First-principles data

1. Cu2HgIn2S5 in Cm, (001) surface: r²SCAN surface energy σ 0.46 J m-2
2. monoclinic Y5Pt2 in C2/c: r²SCAN mass density 7.25 g/cc, decomposition energy ΔEd (compound minus competing phases) 3 meV/atom, E_coh 5.42 eV/atom, total density of states (TDOS) at EF 1.08 per eV per atom
3. tetragonal InNbO3 in I41md: r²SCAN average volume per atom 15.0 Å³ per atom
4. trigonal Ca2MnF6(10-10) in P-3m1: r2SCAN+U surface energy σ 0.64 J m-2